Simulation summary

| Formula | Space group | System | Method | Remark | Substitutional energy [eV] |
|---|---|---|---|---|---|
| GaAlO3 | R-3 | Sn substituting for Ga, 1 in 8 | AM05 | doubtful: it includes the strain energy of another functional's geometry | 3.35 |
| CGeSiSn | R3m | substitutional bismuth on the germanium site (BiGe) (3-fold site), 1 of 8 replaced | PET-MAD-S 1.6 (machine-learned potential) | - | 1.86 |
| MgCu2-type Al2Sc | - | substitutional magnesium on the scandium site (MgSc), 1 of 8 replaced | r2SCAN meta-GGA | - | 1.43 |
| SnGe2SeTe2 | P3m1 | As substituting for Se, 1 in 4 | rev-vdW-DF2 | - | 0.86 |